First-principles data

- a-InGaZnO4 (cooled at 270 K/ps) with interstitial O, at a site where it rests at charge 0 as a peroxide ion, with O bonded to Zn at 1.91 Å, Ga at 2.05 Å, and O bonded to Ga at 1.98 Å, Zn at 1.99 Å: DD-PBE0 (remark: a learned potential made the glass; not checked against measurements, and a related check on crystals missed; a single hole may be bound too weakly; one site in one model) transition level below conduction band (0/-1) 1.54 eV, transition level below conduction band (-1/-2) 1.53 eV, transition level above valence band (0/-1) 1.89 eV, transition level above valence band (-1/-2) 1.90 eV
- an interstitial O2 molecule in amorphous In-Ga-Zn oxide (In:Ga:Zn = 5:1:6), at a site beside a void where it rests at charge 0 as a triplet O2 molecule, with O bonded to In at 2.64 Å, and O bonded to Zn at 2.29 Å, Zn at 2.38 Å: HSE06 (relaxed in HSE06) (remark: a learned potential made the glass; not checked against measurements, and a related check on crystals missed; one site in one model; includes a lasting rearrangement of the glass) transition level below conduction band (-1/-2) 0.80 eV
- substitutional C at the B site with an adjacent H adatom in a freestanding h-BN monolayer: rev-vdW-DF2 (remark: the same atoms are lower as another defect; the conduction band edge is a weakly bound state; such values missed their lab check) transition level below conduction band (+2/0) 5.52 eV
- one Cl atom replacing one O atom in amorphous In-Ga-Zn oxide (In:Ga:Zn atomic ratio 1:2:1), oxygen site, nearest neighbors in the defect-free cell: Zn 1.99 Å, In 2.16 Å, Ga 2.18 Å, In 2.23 Å: DFT-r2SCAN (remark: a learned potential made the glass; not checked against measurements; one site in one model; in a larger cell the conduction band may take its electrons; includes a lasting rearrangement of the glass) transition level below conduction band (+1/-1) -0.34 eV
- one Cl atom replacing one O atom in amorphous In-Ga-Zn oxide (In:Ga:Zn atomic ratio 2:3:1), at an O site with original bond lengths of 1.84 and 1.85 Å (Ga–O) and 2.16 Å (In–O): HISS (remark: a learned potential made the glass; not checked against measurements; one site in one model; the ion has left its site, so it's more like an interstitial near a neutral vacancy) transition level below conduction band (+1/-1) -0.07 eV
- one N atom replacing one O atom in amorphous In-Ga-Zn oxide (In:Ga:Zn atomic ratio 4:2:3), In–O bond distances of 2.07, 2.10 and 2.17 Å at this oxygen site before the defect is introduced: DFT-r2SCAN (remark: a learned potential made the glass; not checked against measurements, and a related check on crystals missed; the RPA puts such levels lower in energy; one site in one model) transition level below conduction band (+1/-1) 0.33 eV
- N-doped amorphous In-Zn-O (one N_O, In:Zn = 1:1), O site with initial bond lengths O–Zn = 1.93, 1.95, 2.18 Å and O–In = 2.05 Å: DD-PBE0 (remark: a learned potential made the glass; not checked against measurements, and a related check on crystals missed; one site in one model) transition level below conduction band (+1/-1) 0.69 eV, transition level above valence band (+1/-1) 1.97 eV
- V_O in a-In-Ga-Zn-O (In:Ga:Zn = 3:1:1), 168-atom cell, configuration 7: HSE06 (relaxed in HSE06) (remark: a learned potential made the glass; not checked against measurements; the RPA puts such levels lower in energy) transition level below conduction band (+2/0, between each charge's most stable site) -0.33 eV
- Cl-doped amorphous In-Ga-O (one Cl_O, In:Ga = 1:2), at an O site with original bond lengths of 1.84 and 1.88 Å (Ga–O) and 2.17 Å (In–O): HISS (remark: a learned potential made the glass; not checked against measurements; one site in one model; includes a lasting rearrangement of the glass) transition level below conduction band (+1/-1) -0.19 eV
- vacant O site in amorphous In–Ga oxide (In:Ga = 3:1), 180-atom cell, configuration 7: DFT-r2SCAN (remark: a learned potential made the glass; not checked against measurements; the RPA puts such levels lower in energy) transition level below conduction band (+2/0, between each charge's most stable site) -0.85 eV
- O interstitial in 3:2:1 (In:Ga:Zn) amorphous In-Ga-Zn oxide, at a site where it rests at charge 0 as a peroxide ion, with O bonded to In at 2.35 Å, In at 2.38 Å, In at 2.44 Å, and O bonded to In at 2.13 Å, In at 2.17 Å, In at 2.43 Å: HSE06 (relaxed in HSE06) (remark: a learned potential made the glass; not checked against measurements, and a related check on crystals missed; one site in one model) transition level below conduction band (0/-1) 1.06 eV, transition level below conduction band (-1/-2) 1.14 eV, transition level above valence band (0/-2) 1.39 eV, transition level above valence band (0/-1) 1.43 eV, transition level above valence band (-1/-2) 1.35 eV
- interstitial O2 in amorphous In-Zn-O (In:Zn = 5:1), at a site beside a void where it rests at charge 0 as a triplet O2 molecule, with O bonded to In at 2.65 Å, and O bonded to In at 2.54 Å: HSE06 (relaxed in HSE06) (remark: a learned potential made the glass; not checked against measurements, and a related check on crystals missed; one site in one model) transition level below conduction band (0/-2) 0.23 eV, transition level below conduction band (0/-1) 0.75 eV, transition level below conduction band (-1/-2) -0.29 eV
- N on O's site in amorphous In-Ga-Zn oxide (In:Ga:Zn = 1:4:1), at an O site originally bonded to Ga at 1.81 Å, Ga at 1.93 Å, Ga at 1.94 Å: DD-PBE0 (remark: a learned potential made the glass; not checked against measurements, and a related check on crystals missed; a single hole may be bound too weakly; one site in one model; includes a lasting rearrangement of the glass) transition level below conduction band (0/-1) 2.21 eV, transition level above valence band (0/-1) 2.13 eV
- N on O's site in amorphous In-Ga-Zn oxide (In:Ga:Zn = 3:1:2), at an O site originally bonded to Ga at 1.88 Å, Zn at 2.01 Å, In at 2.10 Å, In at 2.16 Å: HISS (remark: a learned potential made the glass; not checked against measurements, and a related check on crystals missed; a single hole may be bound too weakly; one site in one model; may include the glass's own relaxation) transition level below conduction band (+1/0) -0.07 eV, transition level below conduction band (0/-1) 1.51 eV, transition level above valence band (+1/0) 3.13 eV, transition level above valence band (0/-1) 1.55 eV
- interstitial O2 molecule in a-InGaZnO of composition In:Ga:Zn = 2:1:1, next to a void, where at charge 0 it settles as molecular O2 in the triplet state, one O lacking metal bonds and the other forming a 2.49 Å bond to Zn: DFT-HSE06 (remark: a learned potential made the glass; not checked against measurements, and a related check on crystals missed; one site in one model; includes a lasting rearrangement of the glass) transition level below conduction band (0/-2) 0.37 eV, transition level below conduction band (-1/-2) 0.34 eV
- interstitial O2 molecule in a-InGaZnO of composition In:Ga:Zn = 1:3:2, adjacent to a void, where the charge 0 state is a triplet O2 molecule with no metal bound to either O: DFT-HSE06 (remark: a learned potential made the glass; not checked against measurements, and a related check on crystals missed; one site in one model) transition level below conduction band (0/-2) 0.98 eV, transition level below conduction band (0/-1) 1.08 eV, transition level below conduction band (-1/-2) 0.88 eV
- O interstitial in 5:1:3 (In:Ga:Zn) amorphous In-Ga-Zn oxide, site hosting a peroxide anion at net defect charge 0, cation–O distances 2.03 Å (Zn), 2.18 and 2.65 Å (both In) for one atom, 2.10 and 2.16 Å (both In) for the other: DD-PBE0 (remark: a learned potential made the glass; not checked against measurements, and a related check on crystals missed; a single hole may be bound too weakly; one site in one model) transition level below conduction band (0/-1) 0.75 eV, transition level below conduction band (-1/-2) 1.20 eV, transition level above valence band (0/-1) 2.25 eV, transition level above valence band (-1/-2) 1.80 eV
- N-doped amorphous In-Ga-O (one N_O, In:Ga = 2:1), O site originally coordinated by Ga (1.90 Å) and two In (2.03 and 2.18 Å): HSE06 (relaxed in HSE06) (remark: a learned potential made the glass; not checked against measurements, and a related check on crystals missed; the RPA puts such levels lower in energy; one site in one model) transition level below conduction band (+1/-1) 0.12 eV
- an O vacancy in amorphous Ga-Zn oxide (Ga:Zn = 1:2), mean over 4 sites with 4 Zn around the O site: DFT-HSE06 (remark: a learned potential made the glass; not checked against measurements; the RPA puts such levels lower in energy) transition level below conduction band (+2/0) 0.30 eV, transition level below conduction band (+2/0, after any downhill hop at each charge) 0.24 eV, transition level below conduction band (+2/0, with both charges kept at one site) 0.32 eV
- N on O's site in amorphous In-Ga-Zn oxide (In:Ga:Zn = 2:1:3), at an O site originally bonded to Ga at 1.78 Å, Zn at 1.88 Å, Zn at 1.97 Å: DFT-r2SCAN (remark: a learned potential made the glass; not checked against measurements, and a related check on crystals missed; a single hole may be bound too weakly; one site in one model) transition level below conduction band (+1/0) 0.39 eV, transition level below conduction band (0/-1) -0.11 eV, transition level above valence band (+1/0) 0.72 eV, transition level above valence band (0/-1) 1.22 eV
- F-doped amorphous Ga-Zn-O (one F_O, Ga:Zn = 1:5), mean of the values at the individual sites: HISS (remark: a learned potential made the glass; not checked against measurements; some of its traps are shallow in r2SCAN, and may ionise in a larger cell) transition level below conduction band (+1/-1) -0.11 eV
- O interstitial in 1:1:4 (In:Ga:Zn) amorphous In-Ga-Zn oxide, at a site where it rests at charge 0 as a peroxide ion, with O bonded to Zn at 1.94 Å, Zn at 2.02 Å, Zn at 2.26 Å, and O bonded to In at 2.11 Å, In at 2.19 Å: DFT-r2SCAN (remark: a learned potential made the glass; not checked against measurements, and a related check on crystals missed; a single hole may be bound too weakly; one site in one model) transition level below conduction band (0/-1) 0.30 eV, transition level below conduction band (-1/-2) 0.87 eV, transition level above valence band (0/-1) 0.87 eV, transition level above valence band (-1/-2) 0.29 eV
- interstitial O2 molecule in a-InGaZnO of composition In:Ga:Zn = 2:1:2, adjacent to a void, where the 0 charge state is a spin-triplet O2 molecule with one O coordinated to In at 2.57 Å and the other to no cation: DFT-r2SCAN (remark: a learned potential made the glass; not checked against measurements, and a related check on crystals missed; one site in one model) transition level below conduction band (0/-2) 0.32 eV, transition level below conduction band (0/-1) 0.57 eV, transition level below conduction band (-1/-2) 0.06 eV
- H at an interstitial site in amorphous In-Ga oxide (In:Ga = 1:1 at. ratio), mean of the values at the individual sites: DFT-HSE06 (remark: a learned potential made the glass; not checked against measurements; the RPA puts such levels lower in energy) transition level below conduction band (+1/-1, counting only the hydride at -1) -0.96 eV